| Crystal | Symmetry | System | Functional | Remark | Substitutional energy [eV] |
|---|---|---|---|---|---|
| Ti3Sn | Pm-3m | Mn substituting for Ti, 1 in 24 | rev-vdW-DF2 | doubtful: it includes the strain energy of another functional's geometry | 1.01 |
| CrCu2S8Ti3 | R-3m, No. 166 | Te_{S} (next to 1 Cu and 3 Ti), substitution level 1/16 | r²SCAN+rVV10 | not the ground state | 1.82 |
| BTe4Zr4 | C2/m, No. 12 | P_{Te} (4-fold site), substitution level 1/12 | HSE06 | - | 0.67 |
| C15 Co2Ta | Fd-3m, No. 227 | Rh_{Co}, substitution level 1/16 | MACE-MPA-0 (machine-learned potential) | - | -0.11 |
| SbScSe2Te | P1, No. 1 | As_{Te} (next to 2 Sb and 1 Sc), substitution level 1/6 | LDA | doubtful: it includes the strain energy of another functional's geometry | 0.83 |
| AgBa2Zn7 | P-4m2, No. 115 | Cd_{Zn} (site 3 of 5), substitution level 1/28 | GGA-PBEsol | - | -0.06 |
| BeTe | F-43m | Si substituting for Te, 1 in 27 | r²SCAN | doubtful | 3.93 |
| ordered InP0.5As0.375Sb0.125 | P3m1, No. 156 | Se_{As} (site 3 of 3), substitution level 1/9 | r²SCAN | - | 0.23 |
| Ag3BaSn | I4mm, No. 107 | Cd_{Ag} (5-fold site), substitution level 1/15 | HSE06 | doubtful: it includes the strain energy of another functional's geometry | -0.29 |
| ordered CdIn1.5Al0.5O4 | R-3m, No. 166 | Ge_{In}, substitution level 1/6 | HSE06 | doubtful: it includes the strain energy of another functional's geometry | 0.77 |
| AlB2-type B2Pu | - | C_{B}, substitution level 1/24 | SevenNet-l3i5 (machine-learned potential) | not the ground state | 0.03 |
| I3Re | P2_1/m, No. 11 | Cl_{I} (site 3 of 6), substitution level 1/18 | LDA | doubtful: it includes the strain energy of another functional's geometry | -0.62 |
| TaFeGe | P63mc | Nb substituting for Ta, 1 in 12 | SOGGA | doubtful: it includes the strain energy of another functional's geometry | -0.12 |
| A15 Cr3Ge | - | Mn_{Ge}, substitution level 1/8 | BEEF-vdW | - | 0.85 |
| ordered Cd0.5Hg0.5S0.5Se0.5 | Cm, No. 8 | Bi_{S} (site 1 of 4), substitution level 1/8 | r²SCAN+D3(BJ)-ATM | doubtful: it includes the strain energy of another functional's geometry | 2.34 |
| As3Ga4In2Sb3 | P31m, No. 157 | Pb_{In}, substitution level 1/6 | LDA | doubtful: it includes the strain energy of another functional's geometry | 1.00 |
| ordered In0.5Ga0.5S0.5Se0.5 | C2/m, No. 12 | Ge_{Ga}, substitution level 1/6 | HSE06+D3(BJ) | doubtful: it includes the strain energy of another functional's geometry | 1.53 |
| In8As5Sb3 | Pm | Cd substituting for In (site 8 of 8), 1 in 16 | r²SCAN+rVV10 | doubtful: it includes the strain energy of another functional's geometry | 0.75 |
| Pt3Al | Pm-3m | Mn substituting for Pt, 1 in 24 | optPBE-vdW | doubtful: it includes the strain energy of another functional's geometry | -0.35 |
| CuO7Rb4Si2 | P-1, No. 2 | S_{O} (site 3 of 4), substitution level 1/14 | SevenNet-0+D3(BJ) (machine-learned potential) | - | 2.49 |
| ordered HgSe0.5Te0.5 | P3m1, No. 156 | P_{Te} (site 1 of 3), substitution level 1/9 | N12 | - | 1.01 |
| Mo3S4Se4Ta | P1, No. 1 | Te_{Se} (site 3 of 4), substitution level 1/8 | LDA | doubtful: it includes the strain energy of another functional's geometry | 0.72 |
| Co3MgO6 | C2/m, No. 12 | Rh_{Co} (site 1 of 2), substitution level 1/9 | BEEF-vdW | doubtful: it includes the strain energy of another functional's geometry | 1.14 |
| ilmenite-type ZnSnO3 | R-3 | Cd substituting for Sn, 1 in 8 | r²SCAN+rVV10 | - | 5.14 |